## InAlO3 in R3m, +1.5% uniaxial strain along [11-20]
HSE06 results
theoretical band-gap energy: 3.84 eV

## Al3LuO6 in R3
MACE-MPA-0 (machine-learned potential) results
shear modulus (VRH average): 101.2 GPa
VRH Young's modulus: 258.2 GPa
elastic stiffness coefficient c11: 368.8 GPa
elastic stiffness coefficient c12: 161.2 GPa
elastic stiffness coefficient c13: 97.53 GPa
elastic stiffness coefficient c33: 303.0 GPa

## zincblende MgSe, +1.5% isotropic strain within the (001) plane
vdW-DF results
strain energy: 1.835 meV per atom
direction-averaged in-plane stress σip (positive for tension): 0.684 GPa

## AgInPdPt in Pmmm
optB88-vdW results
formation enthalpy: -0.34 eV/atom